Computed values

Crystal  Space group  Case  Method  Result
3R-MoS2  -  free-standing 2D crystal, 3 monolayers  PBEsol  hole mass (harmonic mean over directions) 0.849 m_e
monoclinic InGaScAl3N6  Cm, No. 8  -  PET-OMat-S (machine-learned potential)  elastic Debye temperature 615.2 K